Calculated properties

According to r²SCAN, TlCu₂TaS₄ (Ama2) has an average partial charge on thallium by Bader partitioning of 0.73 e, an average partial charge on copper by Bader partitioning of 0.48 e, an average partial charge on tantalum by Bader partitioning of 1.92 e and an average partial charge on sulfur by Bader partitioning of -0.90 e.
At the r²SCAN level, Ca₂Pt₃Ga₄Ge (P4̄m2) shows an average partial charge on calcium by Bader partitioning of 1.45 e, an average partial charge on platinum by Bader partitioning of -1.41 e, an average partial charge on gallium by Bader partitioning of 0.40 e and an average partial charge on germanium by Bader partitioning of -0.30 e.
According to r²SCAN+rVV10, Y₅GeBi₄ (I4/m) has an average partial charge on yttrium by Bader partitioning of 1.69 e, an average partial charge on germanium by Bader partitioning of -1.99 e and an average partial charge on bismuth by Bader partitioning of -1.62 e.
According to r²SCAN+U+rVV10, Mn(H2PO4)2·4H2O (P-1) has an average partial charge on manganese by Bader partitioning of 1.64 e, an average partial charge on hydrogen by Bader partitioning of 0.65 e, an average partial charge on phosphorus by Bader partitioning of 3.88 e and an average partial charge on oxygen by Bader partitioning of -1.43 e.
At the r²SCAN+U level, Ca₂MgFeSi₄O₁₂ (C2) shows an average partial charge on calcium by Bader partitioning of 1.64 e, an average partial charge on magnesium by Bader partitioning of 1.77 e, an average partial charge on iron by Bader partitioning of 1.52 e, an average partial charge on silicon by Bader partitioning of 3.32 e and an average partial charge on oxygen by Bader partitioning of -1.65 e.
At the r²SCAN+rVV10 level, AgC₁₂N₂H₈Cl (C2) shows an average partial charge on silver by Bader partitioning of 0.59 e, an average partial charge on carbon by Bader partitioning of 0.17 e, an average partial charge on nitrogen by Bader partitioning of -1.30 e, an average partial charge on hydrogen by Bader partitioning of 0.08 e and an average partial charge on chlorine by Bader partitioning of -0.66 e.
At the r²SCAN+rVV10 level, Ba₅Cd₂Sb₅F (Cmcm) shows an average partial charge on barium by Bader partitioning of 1.34 e, an average partial charge on cadmium by Bader partitioning of 0.15 e, an average partial charge on antimony by Bader partitioning of -1.22 e and an average partial charge on fluorine by Bader partitioning of -0.88 e.
According to r²SCAN, MgGa₉Al₂ (P6/mmm) has an average partial charge on magnesium by Bader partitioning of 1.44 e, an average partial charge on gallium by Bader partitioning of -0.32 e and an average partial charge on aluminum by Bader partitioning of 0.74 e.